Calculations on substitutional Ag on the Hf site in HfZrO$_4$ (Pc, no. 7) (polar orthorhombic phase, Hf and Zr in alternate (001) planes, charge -2, spin 1/2, about C1 symmetry, nucleus: Zr with 7 O at 2.05 to 2.24 Å, 3.44 Å from the atom with the most spin) with DD-PBE0 on HSE06 geometries (remark: hardly checked against measurements for such a metal; the isotropic part lacks core polarization) yield an axial hyperfine parameter b of ⁹¹Zr (defined by A∥ = a + 2b) of -0.28 MHz.
With DD-PBE0 on HSE06 geometries, we obtain for the vacancy–Mg complex (V$_{O}$–Mg$_{Zr}$) in monoclinic ZrO$_2$ (charge +1, spin 1/2, on the O site with 3 Zr at a mean 2.09 Å, about C1 symmetry, nucleus: Zr with 7 O at 2.05 to 2.31 Å, 2.31 Å from the atom with the most spin) (remark: this charge is never the stable one; the isotropic part lacks core polarization) an axial hyperfine parameter b of ⁹¹Zr (defined by A∥ = a + 2b) of -0.35 MHz.